R-3m GeSb2Te4(0001) on F-43m CuCl(110) by r2SCAN+rVV10 with HSE06 band edges -> valence band offset (GeSb2Te4 relative to CuCl) 0.708 eV, conduction band offset (GeSb2Te4 relative to CuCl) -1.43 eV
α-ThSiO4(110) on α-CdP2(010) by r2SCAN+rVV10 with HSE06 band edges -> valence band offset (ThSiO4 relative to CdP2) -3.91 eV, conduction band offset (ThSiO4 relative to CdP2) 0.776 eV